{"formula": "Ir2B3", "sg": "P63/mmc", "case": "(10-10) facet, 10.7 Å thick film", "xc": "r2SCAN+D3(BJ)-ATM", "work function Φ [eV]": 5.23}
{"formula": "B2 AlCo", "case": "B_Al defect, 6.25% B-doped", "xc": "v2-sregTM", "remark": "doubtful: the k-mesh, or the interpolation on it, may be too coarse", "DOS near E_F (about ±0.4 eV) [states/eV per atom]": 0.464}